uncovered (0001) face of cobalt, surface Co atom (bonded to 9 Co, and to Cl of the adsorbate; level with the adsorbate-free surface's top heavy atom; one of 6 alike) beside reacted GaCl3 (split into ClGa (on Co) and 2 × Cl (on Co)), adsorbed at a surface density of 1.19 × 10¹⁴ per cm² by r²SCAN ΔSCF on r²SCAN+rVV10 geometries (remark: its lab check passed, but had no case like this; its calibration, in a metal, may not carry over; other products may be lower; about the mean of a spin-split line) => BE(Co 2p3/2) relative to the Fermi edge with single-line experimental calibration 778.27 eV